Computed values

hydrogenated amorphous carbon (a-C:H) with 36% H (modelled as C96H54), one H2O molecule, at one cell's lowest site, centred 2.38 Å from the nearest atom of the undisturbed glass, closest contact H to H 2.19 Å | r2SCAN on r2SCAN+rVV10 geometries (remark: not checked against measurements; the glass is a bond-switching model; for the intact gas, which may also react with the glass) | solution energy (relative to the free gas, negative if bound): -0.35 eV